First-principles data

Task: estimate the HSE06 ΔSCF on r²SCAN+rVV10 geometries result for a C atom (bonded to 2 H, N and C; one of 8 alike) of intact adsorbed Hf(NEt2)4 on OH-terminated m-HfO2(-111) (terminal OH: 2.3 nm⁻², bridging OH: 2.3 nm⁻²) (coverage 0.57 per nm²) (remark: not checked against measurements; at best metastable, as a reacted form is lower).
Answer: core-level C 1s binding-energy shift (relative to C bonded to 2 H, N and C in gaseous Hf(NEt2)4, a mean over 8 such atoms) -0.49 eV

Q: What does RPBE ΔSCF on r²SCAN+rVV10 geometries give for a C atom (bonded to H and 2 C; one of 4 alike) of intact adsorbed benzotriazole on bare NiSi(010), in the setting Pnma, whose b is the shortest axis (coverage 0.89 per nm²) (remark: not checked against measurements; the thin slab distorts; the surface is metastable, as it has a lower form)?
A: The core-level C 1s binding-energy shift (relative to C bonded to H and 2 C in gaseous benzotriazole, a mean over 4 such atoms, after adding the adsorbate-free surface's work function) is -1.47 eV.

Task: estimate the PBEsol ΔSCF on HSE06 geometries result for a C atom (bonded to 1 C at 1.58 Å and 3 Si at 1.91 to 1.95 Å; 1.7 Å from the defect's centre; 3.2 Å into the 4H-SiC from the interface at the C face (000-1) of 4H-SiC) at a Si vacancy (charge +1; spin moment 1 μB; 3.8 Å into the 4H-SiC from the interface at the C face (000-1) of 4H-SiC) in a stack of SiO2 on polar 4H-SiC surfaces (remark: atoms' shifts narrowly missed their lab check; one small model of the interface; the mean of any spin-split line; atoms move off their sites).
Answer: core-level C 1s binding-energy shift (relative to the same atom without the defect) 1.05 eV

Q: What does RPBE ΔSCF on r²SCAN+rVV10 geometries give for a C atom (bonded to 2 F and C, and to W of the surface; one of 2 alike) of intact adsorbed hexafluorobutadiene on bare W(110) (coverage 0.88 per nm²) (remark: not checked against measurements; at best metastable, as a reacted form is lower)?
A: The core-level C 1s binding-energy shift (relative to C bonded to 2 F and C in gaseous C4F6, after adding the adsorbate-free surface's work function) is -3.70 eV.

Task: estimate the PBEsol ΔSCF on r²SCAN+rVV10 geometries result for a C atom (in C5H7O2; bonded to 3 H and C; one of 2 alike) of reacted acetylacetone (enol) (split into C5H7O2 (on Zr) and H (on O)) on pristine (001) facet of m-ZrO2 (coverage 0.93 per nm²) (remark: not checked against measurements; the surface is metastable, as it has a lower form; other products may be lower).
Answer: core-level C 1s binding-energy shift (relative to C bonded to 3 H and C in gaseous Hacac, a mean over 2 such atoms) -0.29 eV

Q: What does RPBE ΔSCF on r²SCAN+rVV10 geometries give for a C atom (bonded to 2 H and 2 C) of intact adsorbed CpH on (2×2)-O/Ru(0001) (0.25 ML, hcp hollow) (coverage 0.99 per nm²) (remark: not checked against measurements; a bond of the surface opens)?
A: The core-level C 1s binding-energy shift (relative to C bonded to 2 H and 2 C in gaseous CpH, after adding the adsorbate-free surface's work function) is -1.56 eV.

Task: estimate the PBEsol ΔSCF on r²SCAN+rVV10 geometries result for a C atom (in C6H18HfN3; bonded to 3 H and N; C-N 1.45 Å) of the adsorbed product of the step Hf(NMe2)4 → Hf(NMe2)3* + NMe2* on uncovered (111) face of rhodium (coverage 1.01 per nm²) (remark: not checked against measurements; the product may have lower forms; the hole is probably overscreened in this small cell).
Answer: core-level C 1s binding-energy shift (relative to C bonded to 3 H and N in gaseous Hf(NMe2)4, a mean over 8 such atoms, after adding the adsorbate-free surface's work function) -0.08 eV

Q: What does HSE06 ΔSCF on r²SCAN+rVV10 geometries give for a C atom (bonded to 2 H, O and C; one of 3 alike) of intact adsorbed (3-aminopropyl)triethoxysilane on a-SiO2 with F coverage of 4.1 nm⁻² (coverage 0.69 per nm²) (remark: not checked against measurements; one small patch, and a learned potential made the glass; the surface is metastable, as it has a lower form)?
A: The core-level C 1s binding-energy shift (relative to C bonded to 2 H, O and C in gaseous APTES) is 0.63 eV.

Q: What does PBEsol ΔSCF on r²SCAN+rVV10 geometries give for a C atom (bonded to 3 H and Si; one of 3 alike) of intact adsorbed trimethyl(pyrrolidino)silane on bare Cu(111) (coverage 0.67 per nm²) (remark: not checked against measurements)?
A: The core-level C 1s binding-energy shift (relative to C bonded to 3 H and Si in gaseous SiMe3(NC4H8), after adding the adsorbate-free surface's work function) is -0.80 eV.

Q: What does HSE06 ΔSCF on r²SCAN+rVV10 geometries give for a C atom (in C2H4O; bonded to H, O and C, and to O of the surface) of reacted MeCHO (turned into C2H5O2 (with OH from the slab, on Ti)) on surface-hydroxylated anatase TiO2(001) (4.7 OH_t/nm²) (coverage 0.78 per nm²) (remark: not checked against measurements; the real surface's full reconstruction is left out; other products may be lower)?
A: The core-level C 1s binding-energy shift (relative to C bonded to H, O and C in gaseous MeCHO) is -0.92 eV.

Task: estimate the r²SCAN ΔSCF on r²SCAN+rVV10 geometries result for a C atom (in C9H24HfN3; bonded to 2 H, N and C; one of 3 alike) of reacted Hf(NEtMe)4 (split into C9H24HfN3 (on Al and N) and C3H8N (on Al)) on bare AlN(10-10) (coverage 0.59 per nm²) (remark: not checked against measurements; other products may be lower).
Answer: core-level C 1s binding-energy shift (relative to C bonded to 2 H, N and C in gaseous Hf(NEtMe)4) 0.00 eV, initial-state part of the C 1s shift (relative to C bonded to 2 H, N and C in gaseous Hf(NEtMe)4) 1.24 eV and final-state (screening) part of the C 1s shift (relative to C bonded to 2 H, N and C in gaseous Hf(NEtMe)4) -1.24 eV

Q: What does r²SCAN ΔSCF on r²SCAN+rVV10 geometries give for a C atom (bonded to O and 2 C, and to C of the surface; one of 2 alike) of intact adsorbed acetylacetone (enol) on bare diamond(100) with an (2×1) reconstruction of symmetric dimers (coverage 0.99 per nm²) (remark: not checked against measurements; at best metastable, as a reacted form is lower)?
A: The core-level C 1s binding-energy shift (relative to C bonded to O and 2 C in gaseous Hacac, C-O 1.25 Å, C-C 1.43 to 1.50 Å) is -1.05 eV, the initial-state part of the C 1s shift (relative to C bonded to O and 2 C in gaseous Hacac, C-O 1.25 Å, C-C 1.43 to 1.50 Å) is 0.51 eV and the final-state (screening) part of the C 1s shift (relative to C bonded to O and 2 C in gaseous Hacac, C-O 1.25 Å, C-C 1.43 to 1.50 Å) is -1.56 eV.

Q: What does r²SCAN ΔSCF on r²SCAN+rVV10 geometries give for a C atom (in C9H15Pt; bonded to 2 H and C, and to Pt of the surface) of the adsorbed product of the step Pt(MeCp)Me3 → C9H15Pt* + H* (Pt(MeCp)Me3 dissociates at a C-H bond of the ring's methyl) on uncovered (111) face of platinum (coverage 0.94 per nm²) (remark: not checked against measurements; the program warned about the relaxation's electronic state; the product may have lower forms)?
A: The core-level C 1s binding-energy shift (relative to C bonded to H, 2 C and Pt in gaseous Pt(MeCp)Me3, C-C 1.43 Å, C-Pt 2.33 Å, after adding the adsorbate-free surface's work function) is -0.33 eV, the initial-state part of the C 1s shift (relative to C bonded to H, 2 C and Pt in gaseous Pt(MeCp)Me3, C-C 1.43 Å, C-Pt 2.33 Å, after adding the adsorbate-free surface's work function) is 1.80 eV and the final-state (screening) part of the C 1s shift (relative to C bonded to H, 2 C and Pt in gaseous Pt(MeCp)Me3, C-C 1.43 Å, C-Pt 2.33 Å, after adding the adsorbate-free surface's work function) is -2.13 eV.

Task: estimate the PBEsol ΔSCF on r²SCAN+rVV10 geometries result for a C atom (in C6MoO6; bonded to O and Mo, and to 3 Ta of the surface; one of 4 alike) of reacted Mo(CO)6 (split into C5MoO5 (on Ta) and CO (on Ta)) on bare θ-TaN(0001), ending in Ta (coverage 1.12 per nm²) (remark: not checked against measurements; the surface is metastable, as it has a lower form; other products may be lower).
Answer: core-level C 1s binding-energy shift (relative to C bonded to O and Mo in gaseous hexacarbonylmolybdenum, after adding the adsorbate-free surface's work function) -3.54 eV

Task: estimate the RPBE ΔSCF on r²SCAN+rVV10 geometries result for a C atom (bonded to 3 H and B) of intact adsorbed BMe3 on bare TiN(100) (coverage 0.86 per nm²) (remark: not checked against measurements; the hole is probably overscreened in this small cell).
Answer: core-level C 1s binding-energy shift (relative to C bonded to 3 H and B in gaseous BMe3, after adding the adsorbate-free surface's work function) -2.57 eV

Task: estimate the PBEsol ΔSCF on r²SCAN+rVV10 geometries result for a C atom (in CH3; bonded to 3 H, and to Si of the surface) of reacted ZnMe2 (split into CH3Zn (on Ge) and CH3 (on Si)) on Si0.5Ge0.5(100)-(2×1) slab whose dimer atoms each carry one H (coverage 0.82 per nm²) (remark: not checked against measurements; one random arrangement of the alloy; other products may be lower).
Answer: core-level C 1s binding-energy shift (relative to C bonded to 3 H and Zn in gaseous ZnMe2) -0.75 eV

Q: What does HSE06 ΔSCF on r²SCAN+rVV10 geometries give for a C atom (in CH3; bonded to 3 H, and to Ga of the surface) of reacted SiHMe3 (split into C2H7Si (on N) and CH3 (on Ga)) on clean GaN(10-10) (coverage 1.01 per nm²) (remark: not checked against measurements; other products may be lower)?
A: The core-level C 1s binding-energy shift (relative to C bonded to 3 H and Si in gaseous SiHMe3) is -1.44 eV.

Task: estimate the r²SCAN ΔSCF on r²SCAN+rVV10 geometries result for a C atom (in C8H12Pt; bonded to H and 2 C, and to Si of the surface) of reacted Pt(MeCp)Me3 (split into C9H15Pt (on N and Si) and H (on N)) on pristine β-Si3N4(0001) (coverage 0.67 per nm²) (remark: not checked against measurements; the surface is metastable, as it has a lower form; other products may be lower).
Answer: core-level C 1s binding-energy shift (relative to C bonded to H, 2 C and Pt in gaseous Pt(MeCp)Me3, a mean over 2 such atoms) -0.40 eV, initial-state part of the C 1s shift (relative to C bonded to H, 2 C and Pt in gaseous Pt(MeCp)Me3, a mean over 2 such atoms) 0.51 eV and final-state (screening) part of the C 1s shift (relative to C bonded to H, 2 C and Pt in gaseous Pt(MeCp)Me3, a mean over 2 such atoms) -0.91 eV

Task: estimate the r²SCAN ΔSCF on r²SCAN+rVV10 geometries result for a C atom (in C6H18N3Zr; bonded to 3 H and N; one of 6 alike) of the adsorbed product of the step O-H* + Zr(NMe2)4 → O-Zr(NMe2)3* + HNMe2 on hydroxylated α-Al2O3(0001) slab carrying 15.3 bridging OH groups per square nanometer of surface (coverage 0.73 per nm²) (remark: not checked against measurements; the product may have lower forms).
Answer: core-level C 1s binding-energy shift (relative to C bonded to 3 H and N in gaseous Zr(NMe2)4, a mean over 8 such atoms) -1.49 eV, initial-state part of the C 1s shift (relative to C bonded to 3 H and N in gaseous Zr(NMe2)4, a mean over 8 such atoms) -0.69 eV and final-state (screening) part of the C 1s shift (relative to C bonded to 3 H and N in gaseous Zr(NMe2)4, a mean over 8 such atoms) -0.80 eV

Q: What does HSE06 ΔSCF on r²SCAN geometries give for Ti on Si's site next to interstitial O in 4H-SiC (space group P63mc) (4H polytype, charge -2, on the Si site with 4 C at 1.88 to 1.89 Å, atom: C with 3 Si at 1.82 to 1.90 Å and 1 Ti at 2.06 Å, 2.1 Å from the defect) (remark: such values missed their lab check)?
A: The core-level C 1s binding-energy shift (relative to the same site in the perfect crystal) is -1.70 eV and the core-level C 1s binding-energy shift (relative to the mean over C's sites in the perfect crystal) is -1.72 eV.

Q: What does RPBE ΔSCF on r²SCAN+rVV10 geometries give for a C atom (bonded to 2 H and 2 C) of intact adsorbed (2,4-dimethylpentadienyl)(ethylcyclopentadienyl)ruthenium on uncovered (110) face of molybdenum (coverage 0.89 per nm²) (remark: not checked against measurements; partly dissociated, with a bond stretched by over 18%)?
A: The core-level C 1s binding-energy shift (relative to C bonded to 2 H and 2 C in gaseous Ru(EtCp)(dmpd), after adding the adsorbate-free surface's work function) is -0.83 eV.

Q: What does r²SCAN ΔSCF on r²SCAN+rVV10 geometries give for a C atom (in C3H9Si; bonded to 3 H and Si; one of 3 alike) of reacted SiMe3Cl (split into C3H9Si (on O) and Cl (on Ga)) on pristine β-Ga2O3(010) (coverage 0.73 per nm²) (remark: not checked against measurements; the surface is metastable, as it has a lower form; other products may be lower)?
A: The core-level C 1s binding-energy shift (relative to C bonded to 3 H and Si in gaseous SiMe3Cl) is -0.33 eV, the initial-state part of the C 1s shift (relative to C bonded to 3 H and Si in gaseous SiMe3Cl) is 0.90 eV and the final-state (screening) part of the C 1s shift (relative to C bonded to 3 H and Si in gaseous SiMe3Cl) is -1.23 eV.

Q: What does PBEsol ΔSCF on r²SCAN+rVV10 geometries give for a C atom (in C9H24HfN3; bonded to 3 H and C; one of 3 alike) of the adsorbed product of the step O-H* + Hf(NEtMe)4 → O-Hf(NEtMe)3* + HNEtMe on hydroxylated wurtzite ZnO(10-10) with 3.0 terminal OH, 3.0 bridging OH and 3.0 H2O per nm² (coverage 0.75 per nm²) (remark: not checked against measurements; the product may have lower forms)?
A: The core-level C 1s binding-energy shift (relative to C bonded to 3 H and C in gaseous Hf(NEtMe)4) is -1.05 eV.

Task: estimate the PBEsol ΔSCF on r²SCAN+rVV10 geometries result for a C atom (bonded to 2 H and 2 C; one of 5 alike) of intact adsorbed (1,5-cyclooctadiene)(ethylcyclopentadienyl)iridium on uncovered (111) face of iridium (coverage 0.63 per nm²) (remark: not checked against measurements; partly dissociated, with a bond stretched by over 18%).
Answer: core-level C 1s binding-energy shift (relative to C bonded to 2 H and 2 C in gaseous Ir(EtCp)(cod), a mean over 5 such atoms, after adding the adsorbate-free surface's work function) -0.31 eV

Q: What does HSE06 ΔSCF on r²SCAN+rVV10 geometries give for a C atom (in C4H13N2Si; bonded to 3 H and N; C-N 1.45 Å) of reacted SiH(NMe2)3 (split into C4H13N2Si (on Si) and C2H6N (on Si)) on pristine p(2×2)-reconstructed Si(100) with buckled dimers (coverage 0.85 per nm²) (remark: not checked against measurements; other products may be lower)?
A: The core-level C 1s binding-energy shift (relative to C bonded to 3 H and N in gaseous SiH(NMe2)3) is -0.15 eV.

Q: What does r²SCAN ΔSCF on r²SCAN+rVV10 geometries give for a C atom (bonded to 3 H and N; C-N 1.47 Å; one of 2 alike) of intact adsorbed Sn(NMe2)4 on clean GaAs(110) (coverage 0.74 per nm²) (remark: not checked against measurements; partly dissociated, with a bond stretched by over 18%)?
A: The core-level C 1s binding-energy shift (relative to C bonded to 3 H and N in gaseous Sn(NMe2)4) is -0.87 eV, the initial-state part of the C 1s shift (relative to C bonded to 3 H and N in gaseous Sn(NMe2)4) is 0.88 eV and the final-state (screening) part of the C 1s shift (relative to C bonded to 3 H and N in gaseous Sn(NMe2)4) is -1.75 eV.